Calculations on Heusler FeCo2Si with PBEsol+DMFT yield a calculated energy band gap of 0.00 eV.
With HSEsol, we obtain for a thin (11-20)-oriented layer of CuCoS2 (about 12 Å thick (on the ordered crystal's own axes), with Ni for the outermost Co) a calculated energy band gap of 0.00 eV.
Calculations on the (11-20) face of NaScS2 in R-3m, #166 (5.6 Å film) with GGA-PBEsol yield a calculated energy band gap of 1.33 eV.
With GGA-PBEsol, we obtain for NdFe2Si2 in I4/mmm, #139 a calculated energy band gap of 0.00 eV.
With LDA, we obtain for the (1 0 1) face of Ba2TeH2 in I4/mmm, #139 (12.4 Å film) a calculated energy band gap of 1.56 eV.
With HSE, we obtain for the (1 0 0) face of MoIr2Co in I4/mmm, #139 (7.6 Å film) a calculated energy band gap of 0.00 eV.
Calculations on the (10-10) face of In2GaAs2Sb in P-3m1, #164 (3.4 Å film) with r²SCAN yield a calculated energy band gap of 0.00 eV.
Calculations on CdZn2S2Te in P3m1 with HISS yield a calculated energy band gap of 1.51 eV.